Simulation summary

We ran r²SCAN+D4 on PO2Cl3 (space group #4) and found that its formation energy is -1.1 eV/atom.

When GaCo3CuSe5 (space group #21) is calculated with r2SCAN, the formation energy is -0.4 eV/atom.